Simulation summary

We ran r2SCAN on the chalcopyrite CuAlTe2(112) surface (remark: may be polar) and found that its surface energy is 0.52 J/m².
When the hexagonal HfNbMn3Ga(20-21) surface [P63mc] is calculated with r2SCAN, the surface energy is 2.17 J/m².
When the orthorhombic Ti4CrMnInAl(111) surface [Pmm2] is calculated with r2SCAN, the surface energy is 1.94 J/m².
We ran r2SCAN on the orthorhombic LiTaNb2N4(001) surface [Pbcn] and found that its surface energy is 2.33 J/m².
We ran r2SCAN+rVV10 on the rhombohedral Bi2Sb2S3(10-17) surface [R-3m] and found that its surface energy is 0.60 J/m².
When the hexagonal Cu3P(11-22) surface [P63cm] is calculated with r2SCAN+rVV10, the surface energy is 1.18 J/m².
When the rhombohedral GaSnO2(01-18) surface [R-3m] is calculated with r2SCAN, the surface energy is 0.43 J/m².
We ran r2SCAN on the (112) surface of MoMn [Cmme] and found that its surface energy is 2.16 J/m².
We ran r2SCAN on the tetragonal TlCa3N3(210) surface [P4/mmm] and found that its surface energy is 0.83 J/m².
We ran r2SCAN+U on the monoclinic LiFeP2O7(20-1) surface [C2] and found that its surface energy is 0.94 J/m².
When the (011) surface of LiBaLaTeS2 [Pnma] is calculated with r2SCAN, the surface energy is 0.43 J/m².
We ran r2SCAN on the (001) surface of SbO2 [Pna21] (remark: may be polar) and found that its surface energy is 1.27 J/m².
We ran r2SCAN on the monoclinic Ca3TbAlTi3O12(111) surface [Pc] and found that its surface energy is 1.44 J/m².
When ZrO2 (tetragonal, P42/nmc) is measured, the mean surface energy is 0.9 J/m² (nanostructure, surface enthalpy, nanocrystalline samples, area from XRD crystallite size, oxide melt solution calorimetry). We ran r2SCAN on the tetragonal ZrO2(102) surface and found that its surface energy is 1.45 J/m².
We ran r2SCAN on the (10-13) surface of Cr2Ru3Al [P-3m1] and found that its surface energy is 2.71 J/m².
We ran r2SCAN on the trigonal LaMn2N2(10-10) surface [P-3m1] and found that its surface energy is 1.31 J/m².
We ran r2SCAN on the hexagonal Mn3Ir4Ga(10-10) surface [P-6m2] and found that its surface energy is 1.88 J/m².
We ran r2SCAN on the triclinic Ag3NiPd6Se8(-121) surface [P1] and found that its surface energy is 0.73 J/m².
We ran r2SCAN on the (100) surface plane of orthorhombic NaTcO(AsO4) [Pna21] and found that its surface energy is 0.64 J/m².
When the orthorhombic Ba2AsN3(100) surface [Cmcm] is calculated with r2SCAN, the surface energy is 0.48 J/m².
We ran r2SCAN+rVV10 on the (001) surface of KNa2CdBiO [Cmcm] and found that its surface energy is 0.43 J/m².
In the lab, SiO2 (phase not stated) shows a mean surface energy of 0.287 J/m² (surface free energy in vacuo). When the rhombohedral SiO2(3-1-21) surface [R-3] is calculated with r2SCAN+rVV10 (remark: perhaps lowered by a distortion), the surface energy is 1.36 J/m².
We ran r2SCAN on the (001) surface of Pt8CrO4(SO4)7 [P-4] (no spin) and found that its surface energy is 2.00 J/m².
We ran r2SCAN on the orthorhombic FeIr4Al2B(108) surface [Amm2] and found that its surface energy is 2.04 J/m².
When the monoclinic Cs2ZnSiS4(130) surface [C2] is calculated with r2SCAN, the surface energy is 0.20 J/m².
When the orthorhombic YAlB4(011) surface [Pbam] is calculated with r2SCAN, the surface energy is 2.17 J/m².
When the tetragonal CdSnSb2(312) surface [I-42d] is calculated with r2SCAN+rVV10, the surface energy is 0.61 J/m².
When the orthorhombic ZrTiVMnGe2(011) surface [Pmc21] is calculated with r2SCAN, the surface energy is 1.96 J/m².
We ran r2SCAN on the orthorhombic CsFeMoO5(011) surface [Pna21] (remark: may be polar) and found that its surface energy is 0.34 J/m².
We ran r2SCAN+rVV10 on the cubic BaCl2(111) surface [Fm-3m] and found that its surface energy is 0.29 J/m².
When the orthorhombic MgNiAs(101) surface [Pnma] (NSP calculation) is calculated with r2SCAN, the surface energy is 0.92 J/m².
When the (301) surface of GaVO4 [I-4] is calculated with r2SCAN (remark: may be polar), the surface energy is 0.82 J/m².